Calculated properties

Q: What does DFT-r2SCAN give for CaLi2In (Fm-3m)?
A: The electron-phonon coupling constant λ is 0.523 and the electrons' mean free path at 300 K is 5.242 nm.

Task: estimate the DFT-r2SCAN result for In5GaAs3PSb2 (P1) (+1.2% biaxial strain in the (010) plane).
Answer: longest distance from Ga to its first shell of neighbours 2.521 Å and strain normal to the (010) plane -1.213 %

Q: What does PET-OMAD-S (machine-learned potential) give for In3Al2P4Sb (Imm2) (remark: without LO-TO splitting)?
A: The highest zone-center phonon frequency is 406 cm⁻¹.

Q: What does optB88-vdW give for K2VBr3F (Immm) (remark: not the ground state)?
A: The largest spin moment on one atom is 2.627 μB.